First-principles data

Compound  Symmetry  System  Method  Remark  Result
CoSi₂  Fm-3m  hafnium at an interstitial site (Hfᵢ)  RPBE  not checked against measurements  formation energy relative to that of Hf's most stable site (extreme Co-rich limit, where a native defect costs no energy) 0.14 eV; formation energy relative to that of Hf's most stable site (extreme Si-rich limit, where a native defect costs no energy) 0.00 eV; formation energy relative to that of Hf's most stable site (chemical potentials midway between their two extremes) 0.00 eV
RhH(PF₃)₂* → Rh(PF₃)₂* + H* on Al/Rh-terminated RhAl(110)  -  -  rev-vdW-DF2  -  Rh-H distance in the transition state (breaking bond) 2.05 Å; magnitude of the transition state's imaginary frequency (rigid slab) 233 cm-1; net Bader charge on the adsorbate in the transition state -1.05 e; zero-point correction to the forward barrier -0.06 eV
single W adatom on one pseudomorphic layer of Ti grown on Ta(110)  -  -  transition-state theory on r²SCAN+rVV10 with PBEsol's prefactor  not checked against measurements; the program warned about an electronic state; the added element's arrangement is assumed; the prefactor is assumed, and may be tenfold off  rate per path of exchange with a surface atom (25 °C) 0.031 s⁻¹; rate per path of exchange with a surface atom (100 °C) 21 s⁻¹; rate per path of exchange with a surface atom (250 °C) 35000 s⁻¹; rate per path of exchange with a surface atom (400 °C) 2.2e+06 s⁻¹
gas-phase reaction RuF4 → RuF3 + F  -  -  r²SCAN+rVV10//PBE0-D3(BJ)  not checked against measurements  reaction enthalpy at 298 K 392.6 kJ/mol
α-cristobalite SiO2(101) with 4.9 single silanols per nm²  -  W atom (in F4H2NW; bonded to 4 F and N, and to O of the surface) of the adsorbed product of the step O-WF5* + NH3 → O-WF4(NH2)* + HF (earlier: WF6 binds at O-H and loses F as HF), coverage 0.61 per nm²  r²SCAN on r²SCAN+rVV10 geometries  the product may have lower forms; less sure, as electrons probably drifted into a level that the hole pulls down  Bader charge of W (with the core hole, counting its charge) 3.05 e; adsorbate's gain of Bader electrons with the core hole (which overstates the charge transfer) 0.39
the reaction SiF2CH3* → SiFCH3* + F* on Si-terminated IrSi(011) (axes b < a < c)  -  -  harmonic transition-state theory on optB88-vdW//rev-vdW-DF2  the same calculation in rev-vdW-DF2 missed its lab check on barriers  log10 of the forward rate constant in s⁻¹ (200 °C) 11.7; log10 of the forward rate constant in s⁻¹ (300 °C) 11.8; log10 of the forward rate constant in s⁻¹ (400 °C) 11.9; log10 of the backward rate constant in s⁻¹ (300 °C, per site at unit coverages) 7.1
a-Si₃N₄ surface bearing 4.3 NH₂ groups and 4.3 NH groups per nm²  -  MoCl5 adsorbed on a full inhibitor layer of CF3COOH (bound by CF3COOH + NH2* → C2O2F3* + NH3; 3.4 per nm²), 1.16 nm² cell, gas at 10 Pa  transition-state theory on rev-vdW-DF2//r²SCAN+rVV10  not checked against measurements; one patch of a glass that a learned potential made; the slab has a lower form; with estimated vibrations  log10 of the equilibrium fractional coverage by the intact molecule, ignoring reactions (400 °C) -9.8
gas-phase reaction Al(allyl)Me2 → AlMe2 + allyl  -  -  PBE0-D3(BJ)  -  shortest Al-C distance to the leaving ligand in the reactant 2.039 Å; longest Al-C distance to the leaving ligand in the reactant 2.472 Å; total Wiberg-Mayer bond order to the leaving ligand 1.02; Bader charge on the leaving ligand in the reactant -0.78 e; electronic dissociation energy to unrelaxed fragments 325 kJ/mol
CH3CNCH3 adsorbed on Al/Ir-terminated IrAl(110)  -  -  optB88-vdW//rev-vdW-DF2  the same calculation in rev-vdW-DF2 missed its lab check  formation energy (against CH4(g), NH3(g) and H2(g)) 2.05 eV
gas-phase YOBr fragmenting into YBr and atomic oxygen  -  -  CCSD(T)//ωB97X-D3(BJ)  not checked against measurements  bond dissociation energy at 0 K 6.60 eV
gaseous TiF4(py)⁺  -  doublet, in loosely held pieces, cation of: tetrafluoro(pyridine)titanium  ωB97X-D3(BJ)  -  shortest Ti-F distance 1.728 Å; Ti-N distance 3.671 Å
F_O in amorphous In-Zn oxide (In:Zn = 1:1)  -  at an O site originally bonded to Zn at 1.96 Å, In at 2.02 Å, In at 2.14 Å  HISS  a learned potential made the glass; not checked against measurements; one site in one model  reaction energy of filling the O vacancy (negative if favourable) (from ½F2, charge 0 when empty and +1 when filled, Fermi level at the conduction band minimum) -4.68 eV; reaction energy of filling the O vacancy (negative if favourable) (from ½F2, charge +2 when empty and +1 when filled, Fermi level at the conduction band minimum) -4.89 eV
amorphous In-Ga-Zn oxide (In:Ga:Zn = 2:2:1)  -  Zn atom (neighbours O at 1.98, 2.00, 2.01 and 2.19 Å; H at 1.66 Å; nearest metal Ga at 3.02 Å; 1.66 Å from the defect) at interstitial H (charge 0; as H on metal; nearest metals Zn at 1.7 Å, Ga at 1.9 Å, In at 2.9 Å, Ga at 3.1 Å and In at 3.1 Å)  r²SCAN  a learned potential made the glass; the structure isn't a minimum in HSE06; this form is never the stable one in HSE06  net s spin on the atom (in its PAW sphere) -0.005 electrons; net p spin on the atom (in its PAW sphere) 0.008 electrons; net d spin on the atom (in its PAW sphere) 0.086 electrons
the reaction AlHBr2* → AlBr2* + H* on Al-terminated Al3Ta(110)  -  -  rev-vdW-DF2  this method missed its lab check; the top lies below the separated reactants or products  activation barrier from the adsorbed reactant 0.56 eV; energy of the transition state relative to the gas-phase reactant -1.79 eV
C15 Cr₂Ta  -  r2SCAN structure  HSE  -  ballistic conductance per area (across the (001) plane) 0.687 ×10¹⁵ S/m²; ballistic conductance per area (across the (110) plane) 0.704 ×10¹⁵ S/m²; ballistic conductance per area (across the (111) plane) 0.710 ×10¹⁵ S/m²
monoclinic HfO₂  P2₁/c  titanium-fluorine pair (Ti_Hf–Fᵢ), in its lowest form at each charge  r²SCAN  not checked against measurements  transition level above valence band (-1/-2) 3.49 eV; pressure coefficient of the transition level's height above the valence band (-1/-2) 25 meV/GPa; pressure coefficient of the transition level's depth below the conduction band (-1/-2) -20 meV/GPa
gaseous SnOF2⁺  -  doublet, cation of: difluorooxotin  ωB97X-D3(BJ)  -  zero-point energy 0.161 eV
aqueous-phase Si–N bond scission by HF + H₃O⁺ in the SiCN model cluster Si(OH)₃-N(CH₃)₂  -  3 further explicit waters, etchant at 1 mol/L, its parts already together, associative path  r²SCAN-D4/SMD//B3LYP-D4  this method missed its lab check; the change with temperature is unreliable; ωB97M-V's Si-N barriers are far below those from measured etch rates  log10 of the Eyring rate per bond in s⁻¹ (80 °C, 1 mol/L of preassociated etchant) 8.3
neutral Ca atom interacting with a neutral Mn atom in vacuum  -  lowest electronic state found, positive if the Mn end is positive  scalar-relativistic r²SCAN  -  dipole moment (0.2 Å apart) 1.57 D; dipole moment (0.25 Å apart) 1.54 D; dipole moment (0.3 Å apart) -3.00 D; dipole moment (0.35 Å apart) -2.87 D; dipole moment (0.4 Å apart) -2.89 D; dipole moment (0.45 Å apart) -2.89 D
reaction SiH4* → SiH3* + H* on Ni-terminated δ-Ni2Si(100) (axes b < a < c) precovered with 1.9 (EtCp) per nm²  -  1.57 nm² cell  RPBE//rev-vdW-DF2  not checked against measurements; it may split as it lands  reaction energy (each species adsorbed separately) 0.41 eV
rutile cell of 16 TiO₂ formula units with 2 Ti replaced with Al and 1 O atom removed  -  lowest arrangement found, (001) film clamped to the lattice of RuO2, space group Fmm2, the ideal rutile cell's axes a ≤ b  r²SCAN+rVV10  not checked against measurements; the rutile cell can't hold a distortion that may lower it; functionals disagree on whether it's polar; the cell is polar, so this may be a frozen ferroelectric's response; undoped rutile TiO2 comes out much too soft; includes local shifts around the defects  ionic polarization from formal charges 7.4 μC/cm²
In-Ga-Zn oxide (amorphous, 3:1:2 metal atomic ratio)  -  O atom (bonded to 2 In and 2 Zn; 3.26 Å from the defect) at an O vacancy (charge 0; the missing O was bonded to 1 In, 1 Ga and 2 Zn; nearest metals Ga at 1.8 Å, Zn at 1.9 Å, Zn at 2.4 Å, In at 2.5 Å and In at 3.4 Å)  r²SCAN  such values missed their lab check; a learned potential made the glass; the sign means little, as η is near 1  quadrupole coupling C_Q of ¹⁷O 1.14 MHz; field-gradient asymmetry η 0.95
hydrolytic cleavage by liquid water of the Si–O bond in Si(NH₂)₂(OH)-OSiH₃ (a molecular model of SiO_xN_y)  -  3 further explicit waters, in pure water, associative path  ωB97M-V/SMD//B3LYP-D4  this method missed its lab check; probably overstates the barrier, as another protonated group would leave first  gas-phase electronic part of the Gibbs energy barrier at 25 °C 9.1 kJ/mol; continuum solvation part of the Gibbs energy barrier at 25 °C 44.0 kJ/mol; zero-point part of the Gibbs energy barrier at 25 °C 1.4 kJ/mol; thermal enthalpy part of the Gibbs energy barrier at 25 °C -8.2 kJ/mol; entropic (-TΔS) part of the Gibbs energy barrier at 25 °C 20.6 kJ/mol
AlH(CH3)Cl adsorbed on Al/Co-terminated CoAl(110)  -  -  optB88-vdW//rev-vdW-DF2  the same calculation in rev-vdW-DF2 missed its lab check on binding energies; some starts fell apart, so it may be short-lived  harmonic free energy of adsorption at 10 Pa (200 °C) -1.34 eV; harmonic free energy of adsorption at 10 Pa (300 °C) -1.07 eV; harmonic free energy of adsorption at 10 Pa (400 °C) -0.82 eV
pristine W(110)  -  Cl atom (in ClMo; bonded to Mo, and to 2 W of the surface) of the adsorbed product of the step MoCl3* → MoCl2* + Cl* (earlier: MoCl5 dissociates at its bond to Cl, then the fragment gives Cl to the face), coverage 0.88 per nm²  r²SCAN on r²SCAN+rVV10 geometries  one Cl had left the Mo atom beforehand, which the equation doesn't show; the product may have lower forms  Bader charge of Cl (ground state) -0.64 e; Bader charge of Cl (with the core hole, counting its charge) -0.09 e; adsorbate's gain of Bader electrons with the core hole (which overstates the charge transfer) 0.68
polar orthorhombic (Pca21) ZrO2  -  (011) film at +1% biaxial strain  r²SCAN+rVV10  -  effective coordination number of Zr 6.7; mean bond length of Zr 2.152 Å; effective coordination number of O 3.4; mean bond length of O 2.151 Å
CuO on Cu(111)  -  -  detailed balance with unit sticking on rev-vdW-DF2  this method missed its lab check on binding energies  log10 of the desorption rate constant in s⁻¹ (200 °C) -25.5; log10 of the desorption rate constant in s⁻¹ (300 °C) -18.2; log10 of the desorption rate constant in s⁻¹ (400 °C) -13.1
Mo(110), with half a layer of O in threefold hollows (2×1)  -  band of the symmetric Mo-O stretch of O bonded to three Mo (mixed with the motion of the slab's own bonds; 8 modes per cell), 1.1 nm² cell  r²SCAN+rVV10  such values missed their lab check in r2SCAN+rVV10  harmonic wavenumber (intensity-weighted mean) 600 cm-1
gaseous Sn(NCO)4  -  name: tetrakis(isocyanato)tin  ωB97M-V without VV10//ωB97X-D3(BJ)  not checked against measurements  mean static electronic polarizability 17.1 Å³
•Si≡C3 defect near the SiO₂/4H-SiC(1-100) interface  -  0.3 Å into the 4H-SiC from interface 1  HSE  one site in one model; this method failed its lab check  vertical level above valence band of 4H-SiC (charge 0 to -1) 3.52 eV; relaxation energy after the vertical transition (charge 0 to -1) 0.56 eV; vertical level above valence band of 4H-SiC (charge -1 to 0) 2.15 eV; relaxation energy after the vertical transition (charge -1 to 0) 0.80 eV; mass-weighted displacement ΔQ between the charge states (0/-1) 1.7 amu^½ Å
sinoite (Si₂N₂O)  -  vacancy-hydrogen pair (V_O–Hᵢ), charge -2, spin 1/2, about C1 symmetry, nucleus: Si with 1 H at 1.56 Å, 3 N at 1.89 to 2.03 Å and 1 Si at 2.29 Å, with the most spin  PBEsol on HSE06 geometries  the isotropic part lacks core polarization  isotropic ²⁹Si hyperfine coupling a -75.1 MHz; axial ²⁹Si hyperfine coupling b (A∥ = a + 2b) -24.1 MHz
In-Ga-Zn oxide (amorphous, 10:1:1 metal atomic ratio)  -  Zn atom (bonded to 5 O at 2.02 to 2.25 Å), defect-free, quenched sample 3  r²SCAN  such values missed their lab check; a learned potential made the glass  quadrupole coupling C_Q of ⁶⁷Zn 13.1 MHz; field-gradient asymmetry η 0.27